| Formula | Case | Functional | Remark | Activation barrier (from the adsorbed state) [eV] | Transition-state energy (relative to the separated reactants) [eV] | Reverse barrier (from the adsorbed products) [eV] | Overall barrier (largest rise from any state to a later one, desorption included) [eV] |
|---|---|---|---|---|---|---|---|
| α-cristobalite SiO2(101) with 4.9 single silanols per nm² | reaction O-Si(nPr)(OMe)2* + H2O + H2O → O-Si(nPr)(OH)(OMe)* + MeOH + H2O (co-reactant's ligand exchange; following O-H* + Si(nPr)(OMe)3 → O-Si(nPr)(OMe)2* + MeOH; the grafted Si is bonded to one O of the surface), 1.63 nm² cell | HSE06-D3(BJ)//r2SCAN+rVV10 | r2SCAN+rVV10 missed its lab check on barriers | 1.46 | 0.27 | 1.20 | 1.46 |